Simulation summary

Sc6GeS5 (C2/m, no. 12); SevenNet-0 (machine-learned potential) (remark: without LO-TO splitting); ω_max(Γ) 276 1/cm
Pd3AgTe (P2_1/m, no. 11); PBEsol (remark: without LO-TO splitting); ω_max(Γ) 183 1/cm